{"compound": "bare Ru(10-10) surface versus a methylated amorphous SiO2 surface used to model SiOCH, with 2.8 Si-CH3 and 1.4 OH per nm²", "system": "initial uptake of bis(ethylcyclopentadienyl)ruthenium with no inhibitor, precursor at 10 Pa", "method": "transition-state theory on rev-vdW-DF2//r2SCAN+rVV10 (no better than guessing on published processes)", "remark": "this method missed its lab check on sticking probabilities; first steps on ideal surfaces, not a film's selectivity; one patch of a glass that a learned potential made; the limits are for a further step that takes 1 s or no time; the slab may have a lower form; this approach missed its lab check on selectivity; uptake on Ru(10-10) may be too high; uptake on SiOCH may be too high", "lower estimate of log10 of the relative uptake rate, Ru(10-10) vs. SiOCH, at T = 150 °C": 19.1, "upper limit of the common logarithm of the uptake rate on Ru(10-10) divided by that on SiOCH, 150 °C": 22.0}